crystal & symmetry & functional & result \\
\hline
CaLa2Cu2Al7 & R-3m, #166 & DFT-r2SCAN & unscreened plasma energy of the conduction electrons 4.15 eV; minimum Drude plasma frequency over polarization directions 3.71 eV; lowest plasmon frequency 13.31 eV; −Re(ε)/Im(ε) at a wavelength of 633 nm 0.19; fraction of incident sunlight absorbed by an opaque specimen 36 %; VLT (10 nm film) 16 % \\
LaMg8Ni4 & I4/mmm & DFT-r2SCAN & unscreened plasma energy of the conduction electrons 3.29 eV; minimum Drude plasma frequency over polarization directions 2.78 eV; lowest plasmon frequency 12.05 eV; −Re(ε)/Im(ε) at a wavelength of 633 nm 0.20; fraction of incident sunlight absorbed by an opaque specimen 34 %; VLT (10 nm film) 23 % \\
MgCrRu2 & P4/mmm, #123 & DFT-r2SCAN & unscreened plasma energy of the conduction electrons 4.51 eV; minimum Drude plasma frequency over polarization directions 2.18 eV; lowest plasmon frequency 13.50 eV; −Re(ε)/Im(ε) at a wavelength of 633 nm 0.05; fraction of incident sunlight absorbed by an opaque specimen 35 %; VLT (10 nm film) 12 % \\
SrCaPt2Zn & Imm2 & DFT-r2SCAN & unscreened plasma energy of the conduction electrons 4.74 eV; minimum Drude plasma frequency over polarization directions 3.83 eV; lowest plasmon frequency 9.36 eV; −Re(ε)/Im(ε) at a wavelength of 633 nm 0.07; fraction of incident sunlight absorbed by an opaque specimen 46 %; VLT (10 nm film) 40 % \\
Na2ZnF5 & Immm, #71 & DFT-r2SCAN & unscreened plasma energy of the conduction electrons 1.69 eV; minimum Drude plasma frequency over polarization directions 0.23 eV; lowest plasmon frequency 1.66 eV; energy width of the transparent range above the plasmon 13.35 eV; fraction of incident sunlight absorbed by an opaque specimen 76 %; VLT (10 nm film) 93 % \\
BaPdIn4 & Cmcm, #63 & DFT-r2SCAN & unscreened plasma energy of the conduction electrons 4.57 eV; minimum Drude plasma frequency over polarization directions 3.62 eV; lowest plasmon frequency 10.99 eV; −Re(ε)/Im(ε) at a wavelength of 633 nm 0.91; fraction of incident sunlight absorbed by an opaque specimen 29 %; VLT (10 nm film) 28 % \\
CaAu2Ga5 & Immm, #71 & DFT-r2SCAN & unscreened plasma energy of the conduction electrons 5.40 eV; minimum Drude plasma frequency over polarization directions 4.96 eV; lowest plasmon frequency 13.73 eV; −Re(ε)/Im(ε) at a wavelength of 633 nm 0.40; fraction of incident sunlight absorbed by an opaque specimen 31 %; VLT (10 nm film) 15 % \\
BiPuO4 & I41/amd & r²SCAN+U & unscreened plasma energy of the conduction electrons 2.23 eV; minimum Drude plasma frequency over polarization directions 1.42 eV; lowest plasmon frequency 14.69 eV; fraction of incident sunlight absorbed by an opaque specimen 75 %; VLT (10 nm film) 74 %; hyperbolic bandwidth 0.00 eV \\
TbCo2Si2 & I4/mmm, #139 & DFT-r2SCAN & unscreened plasma energy of the conduction electrons 4.08 eV; minimum Drude plasma frequency over polarization directions 3.44 eV; lowest plasmon frequency 17.23 eV; −Re(ε)/Im(ε) at a wavelength of 633 nm 0.18; fraction of incident sunlight absorbed by an opaque specimen 45 %; VLT (10 nm film) 39 % \\
NiPdZnGa & P4mm, #99 & DFT-r2SCAN & unscreened plasma energy of the conduction electrons 6.75 eV; lowest plasmon frequency 13.47 eV; −Re(ε)/Im(ε) at a wavelength of 633 nm 0.51; fraction of incident sunlight absorbed by an opaque specimen 35 %; VLT (10 nm film) 44 %; hyperbolic bandwidth 0.00 eV \\
Ni2InSn2 & Pmmn & DFT-r2SCAN & unscreened plasma energy of the conduction electrons 4.80 eV; minimum Drude plasma frequency over polarization directions 3.50 eV; lowest plasmon frequency 13.82 eV; −Re(ε)/Im(ε) at a wavelength of 633 nm 0.33; fraction of incident sunlight absorbed by an opaque specimen 38 %; VLT (10 nm film) 24 % \\
Ba2Pt2Al & C2/c, #15 & DFT-r2SCAN & unscreened plasma energy of the conduction electrons 2.16 eV; minimum Drude plasma frequency over polarization directions 1.78 eV; lowest plasmon frequency 16.56 eV; −Re(ε)/Im(ε) at a wavelength of 633 nm 0.37; fraction of incident sunlight absorbed by an opaque specimen 44 %; VLT (10 nm film) 36 % \\
TaNbFe2 & P4/mmm & DFT-r2SCAN & unscreened plasma energy of the conduction electrons 5.39 eV; lowest plasmon frequency 20.58 eV; fraction of incident sunlight absorbed by an opaque specimen 41 %; VLT (10 nm film) 19 %; hyperbolic bandwidth 0.00 eV; mean imaginary part of the interband dielectric function from 800 to 2500 nm 31 \\
Ga5Al & P21/m, #11 & DFT-r2SCAN & unscreened plasma energy of the conduction electrons 9.20 eV; minimum Drude plasma frequency over polarization directions 8.38 eV; lowest plasmon frequency 13.94 eV; −Re(ε)/Im(ε) at a wavelength of 633 nm 0.63; fraction of incident sunlight absorbed by an opaque specimen 16 %; VLT (10 nm film) 6 % \\
Sc2AgSn3 & C2/c, #15 & DFT-r2SCAN & unscreened plasma energy of the conduction electrons 2.90 eV; minimum Drude plasma frequency over polarization directions 2.44 eV; lowest plasmon frequency 14.21 eV; −Re(ε)/Im(ε) at a wavelength of 633 nm 0.11; fraction of incident sunlight absorbed by an opaque specimen 38 %; VLT (10 nm film) 18 % \\
La3Ru4Ga4 & I-43m, #217 & DFT-r2SCAN & unscreened plasma energy of the conduction electrons 2.45 eV; lowest plasmon frequency 12.75 eV; fraction of incident sunlight absorbed by an opaque specimen 44 %; VLT (10 nm film) 29 %; mean imaginary part of the interband dielectric function from 800 to 2500 nm 45 \\
SrMg2Pd3 & P6/mmm & DFT-r2SCAN & unscreened plasma energy of the conduction electrons 5.27 eV; minimum Drude plasma frequency over polarization directions 4.04 eV; lowest plasmon frequency 7.36 eV; −Re(ε)/Im(ε) at a wavelength of 633 nm 1.1; fraction of incident sunlight absorbed by an opaque specimen 32 %; VLT (10 nm film) 40 % \\
Ca3Y3Pd4 & Amm2, #38 & DFT-r2SCAN & unscreened plasma energy of the conduction electrons 2.60 eV; minimum Drude plasma frequency over polarization directions 2.35 eV; lowest plasmon frequency 7.33 eV; −Re(ε)/Im(ε) at a wavelength of 633 nm 0.40; fraction of incident sunlight absorbed by an opaque specimen 40 %; VLT (10 nm film) 37 % \\
Y2MoRu5B2 & P4/mbm, #127 & DFT-r2SCAN & unscreened plasma energy of the conduction electrons 3.56 eV; minimum Drude plasma frequency over polarization directions 2.83 eV; lowest plasmon frequency 13.43 eV; fraction of incident sunlight absorbed by an opaque specimen 43 %; VLT (10 nm film) 13 %; hyperbolic bandwidth 0.00 eV \\
LaMg4Zn8 & I4/mmm, #139 & DFT-r2SCAN & unscreened plasma energy of the conduction electrons 5.04 eV; minimum Drude plasma frequency over polarization directions 4.29 eV; lowest plasmon frequency 12.20 eV; −Re(ε)/Im(ε) at a wavelength of 633 nm 0.62; fraction of incident sunlight absorbed by an opaque specimen 27 %; VLT (10 nm film) 13 % \\
Y3Ga2Sn2 & Immm, #71 & DFT-r2SCAN & unscreened plasma energy of the conduction electrons 3.31 eV; minimum Drude plasma frequency over polarization directions 2.72 eV; lowest plasmon frequency 13.77 eV; fraction of incident sunlight absorbed by an opaque specimen 51 %; VLT (10 nm film) 22 %; hyperbolic bandwidth 0.00 eV \\
SrInGe & C2/m & DFT-r2SCAN & unscreened plasma energy of the conduction electrons 2.69 eV; minimum Drude plasma frequency over polarization directions 1.91 eV; lowest plasmon frequency 12.17 eV; fraction of incident sunlight absorbed by an opaque specimen 49 %; VLT (10 nm film) 17 %; hyperbolic bandwidth 0.01 eV \\
BaPt2SnSb & P21/m, #11 & DFT-r2SCAN & unscreened plasma energy of the conduction electrons 4.48 eV; minimum Drude plasma frequency over polarization directions 3.71 eV; lowest plasmon frequency 12.07 eV; −Re(ε)/Im(ε) at a wavelength of 633 nm 0.53; fraction of incident sunlight absorbed by an opaque specimen 43 %; VLT (10 nm film) 41 % \\
MoPt3Zn2 & P4/mmm & DFT-r2SCAN & unscreened plasma energy of the conduction electrons 6.04 eV; minimum Drude plasma frequency over polarization directions 5.81 eV; lowest plasmon frequency 19.62 eV; −Re(ε)/Im(ε) at a wavelength of 633 nm 0.10; fraction of incident sunlight absorbed by an opaque specimen 35 %; VLT (10 nm film) 17 % \\